formula; symmetry; system; theory; remark; electron effective mass [mₑ]
Sn4MgSe3Te2; No. 8; -; DFT (PBE); doubtful: the gap is so narrow that the bands may be inverted; 0.19
Na3Ag5Se4; P-43m; -; LAK; -; 0.07
SnBiSbTe4; R3m; -; PBE+rVV10L; doubtful: the gap is so narrow that the bands may be inverted; 0.11
Ga2TeSe; No. 156; -; PBE+D3(BJ); -; 0.08
β-gallium(II) sulfide; -; -; PBE+D3(BJ); -; 0.58
Zr2Se3S3; No. 6; -; PBE+D3(BJ); doubtful: the gap is so narrow that the bands may be inverted; 0.42
CuCs3O; No. 194; -; DFT (r2SCAN); -; 0.56
Ge2SSe; No. 11; sheet, 1-layer; DFT (PBE); -; 0.28
BPC2; No. 17; -; vdW-DF-cx; -; 0.39
MoWSSe3; No. 8; -; r²SCAN+D3(BJ); doubtful; 0.58
cubic perovskite CsCdBr3; Pm-3m; -; rev-vdW-DF2; -; 0.14
SnZn2Cd2GeO8; No. 25; -; DFT (PBE); -; 0.16
Sn4Se7S; No. 160; -; DFT (PBE); -; 0.35
TiZr2S3Se3; No. 146; -; GLLB-SC; -; 0.60
MoAsF; No. 160; -; PBE+D3(BJ); -; 0.84
Hg2Cd3S4Se; No. 160; -; DFT (r2SCAN); -; 0.06
AlScInYN4; No. 8; -; DFT (r2SCAN); -; 0.27
Sn5S9Se; Cm; -; PBE+D3(BJ); -; 0.37
YLa2H6F3; No. 166; -; DFT (r2SCAN); doubtful; 1.68
3R-WS2; R3m; -; GLLB-SC; -; 0.59
Bi2Na2SO3; No. 44; -; mBJ; -; 0.89
Cd4ZnMgO6; No. 8; -; DFT (PBE); doubtful: the gap is so narrow that the bands may be inverted; 0.08
YLuO3; P3m1; -; DFT (PBE); -; 0.46
Zn6Be4SeS3Te6; No. 6; -; DFT (PBE); -; 0.16